| compound | case | functional | remark | result |
|---|---|---|---|---|
| a parallel bilayer of SnSe2 on GaSe midway between AbbA BcA and AbbA CaB stacking | sites lettered from the bottom, anions in capitals, strained to a common lattice | LDA | not checked against measurements | ΔE relative to the AbbA BcA configuration 19.82 meV per unit cell; interlayer separation measured between the facing planes of atoms 3.132 angstrom; out-of-plane potential difference (top minus bottom, in vacuum) -71.3 mV |
| parallel bilayer of CdI2-type CaCl2 on InSe with its upper layer shifted 5/6 of the cell's long diagonal from AbbA AbC stacking | sites lettered from the bottom, anions in capitals, strained to a common lattice, AbbA BcA is at 1/3 | r2SCAN+rVV10 | not checked against measurements | ΔE relative to the AbbA BcA configuration 44.10 meV per unit cell; interlayer separation measured between the facing planes of atoms 3.531 angstrom; out-of-plane potential difference (top minus bottom, in vacuum) 52.9 mV |
| parallel bilayer of HfS2 on GaS midway between AbbA BcA and AbbA CaB stacking | stacking listed bottom to top, anions in uppercase, layers strained to a common in-plane lattice constant | LDA | not checked against measurements | ΔE relative to the AbbA BcA configuration 21.19 meV per unit cell; interlayer separation measured between the facing planes of atoms 3.049 angstrom; out-of-plane potential difference (top minus bottom, in vacuum) -51.1 mV |
| parallel bilayer of CdI2-type PbCl2 on InSe midway between AbbA BcA and AbbA CaB stacking | stacking listed bottom to top, anions in uppercase, layers strained to a common in-plane lattice constant | rev-vdW-DF2 | not checked against measurements; sensitive to the choice of valence shells | ΔE relative to the AbbA BcA configuration 14.73 meV per unit cell; interlayer separation measured between the facing planes of atoms 3.099 angstrom |
| parallel bilayer of CdBr2 on InSe with its upper layer shifted 1/6 of the cell's long diagonal from AbbA AbC stacking | sites lettered from the bottom, anions in capitals, strained to a common lattice, AbbA BcA is at 1/3 | r2SCAN+rVV10 | not checked against measurements | ΔE relative to the AbbA BcA configuration 45.12 meV per unit cell; interlayer separation measured between the facing planes of atoms 3.585 angstrom; out-of-plane potential difference (top minus bottom, in vacuum) 38.6 mV |
| untwisted (0°) bilayer of HfSe$_{2}$ atop GaSe with the bottom-to-top stacking sequence AbbA CaB | stacking listed bottom to top, anions in uppercase, layers strained to a common in-plane lattice constant | HSE06-D3(BJ) on r2SCAN+rVV10 geometries | not checked against measurements; sensitive to the layer spacing, which this method didn't relax | ΔE relative to the AbbA BcA configuration 16.67 meV per unit cell |